First-principles data

GaN (gallium nitride), magnesium-boron pair (Mg_{Ga}–B_{Ga}), charge 0, C1 symmetry, local vibrational mode: the 4th highest of 9, mostly of atoms other than the defect's B, in a phonon gap by r2SCAN meta-GGA → fraction of the mode's kinetic energy on one N atom 1.49 Å from the defect B atom 0.36, fraction of the mode's kinetic energy on one N atom 1.53 Å from the defect B atom 0.26, fraction of the mode's kinetic energy on one N atom 1.55 Å from the defect B atom 0.22
α-aluminum oxide (space group R-3c, rhombohedral), yttrium-carbon pair (Y_{Al}–C_{Al}), charge +2, C1 symmetry, local vibrational mode: the 3rd highest of 3, mostly of atoms other than the defect's C by r2SCAN meta-GGA → fraction of the mode's kinetic energy on an O atom 1.29 Å from the defect's C (larger fraction of 2 such atoms) 0.33, fraction of the mode's kinetic energy on one O atom 1.30 Å from the defect C atom 0.33, mode kinetic energy fraction on O at 1.29 Å from the defect C atom (lower value of 2 such neighbors) 0.33
zinc-blende InP (space group F-43m), C on P's site next to a vacancy of P, charge 0, C1 symmetry, local vibrational mode: the highest of 3, mainly a stretch of In-C by r2SCAN meta-GGA → KE(defect C)/KE(mode) 0.95, fraction of the mode's kinetic energy on one In atom 2.17 Å from the defect C atom 0.03, angular deviation from ⟨100⟩ of the motion of the carbon atom in the defect 23 °
hexagonal La2O3 (space group P-3m1), Al on La's site next to N on O's site, charge +4, at a 4-fold site of O, C1 symmetry, local vibrational mode: the 6th highest of 6 by r2SCAN meta-GGA → fraction of the mode's kinetic energy on one O atom 1.37 Å from the defect N atom 0.42, fraction of the mode's kinetic energy on one O atom 1.34 Å from the defect N atom 0.36, KE(defect N)/KE(mode) 0.12, fraction of the mode's kinetic energy on one O atom 1.77 Å from the defect Al atom 0.05, KE(defect Al)/KE(mode) 0.02
AlAs (aluminum arsenide), oxygen-on-arsenic substitution, charge +1, C3v symmetry, local vibrational mode: the highest of 5, 2-fold degenerate by r2SCAN meta-GGA (remark: the structure may be metastable in r2SCAN) → KE(defect O)/KE(mode) 0.71, fractional contribution to the mode's kinetic energy from the largest contributor of 3 aluminum atoms 1.94 Å from the defect's oxygen 0.07, proportion of the vibrational mode's kinetic energy carried by an Al neighbour 1.94 Å away from the O of the defect (2nd greatest share of 3 such neighbours) 0.07, mode kinetic energy fraction on Al at 1.94 Å from the defect O atom (3rd highest value among 3 such neighbors) 0.06
alpha-quartz germania (space group P3121, trigonal), hydrogen-aluminum pair (H_{i}–Al_{Ge}), charge 0, C1 symmetry, local vibrational mode: the highest of 6, mainly a stretch of O-H by r2SCAN meta-GGA → KE(defect H)/KE(mode) 0.94, fraction of the mode's kinetic energy on one O atom 0.98 Å from the defect H atom 0.06, angle of the mode eigenvector to the crystallographic c axis at the defect's hydrogen atom 81 °
zinc blende silicon carbide, carbon-boron pair (C_{Si}–B_{Si}), 3C polytype, charge 0, Cs symmetry, local vibrational mode: the highest of 6, mostly of atoms other than the defect's C and B, in a phonon gap by r2SCAN meta-GGA → squared amplitude of the normalized mass-weighted eigenvector on a C atom 1.65 Å from the defect B, 2nd largest of 3 such values 0.04, mode KE fraction on one C at 1.65 Å from defect B (3rd highest of 3 values) 0.03
zinc-blende GaAs (space group F-43m), Be on Ga's site next to S on As's site, charge 0, C3v symmetry, local vibrational mode: the highest of 2, 2-fold degenerate by r2SCAN meta-GGA → KE(defect Be)/KE(mode) 0.93
wurtzite ZnO (space group P63mc), P on O's site, charge 0, Cs symmetry, local vibrational mode: the 3rd highest of 3, in a phonon gap by r2SCAN meta-GGA (remark: may depend on the cell's size and k-points) → KE(defect P)/KE(mode) 0.54, squared amplitude of the normalized mass-weighted eigenvector on a Zn atom 2.26 Å from the defect P 0.10, fraction of the mode's kinetic energy on a Zn atom 2.25 Å from the defect's P atom (larger fraction of 2 such atoms) 0.05, kinetic energy fraction of the mode localized on the smaller contributor of the 2 Zn neighbors at 2.25 Å from the defect P 0.03, angle of the mode eigenvector to the crystallographic c axis at the defect's phosphorus atom 21 °
HfO2 (hafnia) (space group Pca21, orthorhombic), titanium-nitrogen pair (Ti_{Hf}–N_{O}), charge +3, at a 3-fold site of O, C1 symmetry, local vibrational mode: the only one by r2SCAN meta-GGA (remark: the structure may be metastable in r2SCAN) → KE(defect N)/KE(mode) 0.60, fraction of the mode's kinetic energy on an O atom 1.45 Å from the defect's N (larger fraction of 2 such atoms) 0.21, mode kinetic energy fraction on O at 1.45 Å from the defect N atom (lower value of 2 such neighbors) 0.16
c-indium(III) oxide, titanium-nitrogen pair (Ti_{In}–N_{O}), charge +2, C1 symmetry, local vibrational mode: the highest of 2, mainly a stretch of O-N by r2SCAN meta-GGA → KE(defect N)/KE(mode) 0.55, fraction of the mode's kinetic energy on one O atom 1.51 Å from the defect N atom 0.38, squared amplitude of the normalized mass-weighted eigenvector on a Ti atom 1.92 Å from the defect N 0.03, angular deviation from ⟨111⟩ of the motion of the nitrogen atom in the defect 13 °
2H-tungsten diselenide, vacancy-oxygen pair (Vac_{W}–O_{Se}), 2H polytype, at the measured lattice, charge -2, C1 but nearly Cs symmetry, local vibrational mode: the 2nd highest of 3, an asymmetric W-O-W stretch by r2SCAN meta-GGA (remark: the ground state's spin is unsure) → KE(defect O)/KE(mode) 0.95, angle of the mode eigenvector to the crystallographic c axis at the defect's oxygen atom 87 °
ordered Hf0.5Zr0.5O2 (space group Pc, monoclinic), hydrogen-lanthanum pair (H_{i}–La_{Hf}), polar orthorhombic phase, Hf and Zr in alternate (001) planes, charge -2, C1 symmetry, local vibrational mode: the highest of 3 by r2SCAN meta-GGA → KE(defect H)/KE(mode) 0.98
wurtzite AlN (space group P63mc), B on Al's site next to a vacancy of N, charge +1, Cs symmetry, local vibrational mode: the highest of 2 by r2SCAN meta-GGA (remark: may lie within the host's longitudinal optical band) → KE(defect B)/KE(mode) 0.57, fraction of the mode's kinetic energy on an N atom 1.53 Å from the defect's B (larger fraction of 2 such atoms) 0.13, mode kinetic energy fraction on N at 1.53 Å from the defect B atom (lower value of 2 such neighbors) 0.06, fraction of the mode's kinetic energy on one N atom 1.54 Å from the defect B atom 0.05, angle of the mode eigenvector to the crystallographic c axis at the defect's boron atom 61 °
bromellite (beryllium oxide), hydrogen-vacancy pair (H_{i}–Vac_{O}), charge -3, C1 symmetry, local vibrational mode: the 2nd highest of 3, mainly a stretch of Be-H by r2SCAN meta-GGA (remark: less sure, as it changed much in a smaller cell) → KE(defect H)/KE(mode) 0.95, squared amplitude of the normalized mass-weighted eigenvector on a Be atom 1.43 Å from the defect H 0.03, angle of the mode eigenvector to the crystallographic c axis at the defect's hydrogen atom 82 °
cubic yttria (space group Ia-3, cubic), silicon-on-yttrium substitution, charge +2, C1 but nearly C2 symmetry, local vibrational mode: the 3rd highest of 4 by r2SCAN meta-GGA → KE(defect Si)/KE(mode) 0.41, fraction of the mode's kinetic energy on an O atom 1.69 Å from the defect's Si (larger fraction of 2 such atoms) 0.27, mode kinetic energy fraction on O at 1.69 Å from the defect Si atom (lower value of 2 such neighbors) 0.12, fraction of the mode's kinetic energy on one O atom 1.68 Å from the defect Si atom 0.12, angular deviation from ⟨100⟩ of the motion of the silicon atom in the defect 16 °
C (carbon) (space group Fd-3m, cubic), carbon-tin pair (C_{i}–Sn_{C}), charge -2, Cs symmetry, local vibrational mode: the 3rd highest of 6 found about its light atoms, mostly of atoms other than the defect's C by r2SCAN meta-GGA (remark: the defect has a further local mode, which wasn't calculated) → proportion of the vibrational mode's kinetic energy localised on one carbon atom 1.38 Å from the defect's carbon 0.47, squared amplitude of the normalised mass-weighted eigenvector on a nearby C atom (highest value among 3 such atoms) 0.21, normalized kinetic energy distribution (KED) weight of the C atom contributing 2nd most to the mode out of 3 nearby 0.17, proportion of the vibrational mode's kinetic energy localised on one carbon atom 1.32 Å from the defect's carbon 0.06, modal KE fraction (nearby C, 3rd highest value of 3) 0.02
β-Ga2O3 (space group C2/m), Li on Ga's site next to N on O's site, charge +2, at a 3-fold site of O and a 4-fold site of Ga, C1 symmetry, local vibrational mode: the highest of 3 by r2SCAN meta-GGA → KE(defect N)/KE(mode) 0.59, fraction of the mode's kinetic energy on one O atom 1.34 Å from the defect N atom 0.24, fraction of the mode's kinetic energy on one O atom 1.35 Å from the defect N atom 0.17
tetragonal SrTiO3 (space group I4/mcm), vacancy of Sr next to interstitial H, charge -1, Cs symmetry, local vibrational mode: the highest of 2, mainly a stretch of O-H by r2SCAN meta-GGA (remark: the perfect host has unstable modes in r2SCAN) → KE(defect H)/KE(mode) 0.94, fraction of the mode's kinetic energy on one O atom 0.97 Å from the defect H atom 0.06, angle of the mode eigenvector to the crystallographic c axis at the defect's hydrogen atom 45 °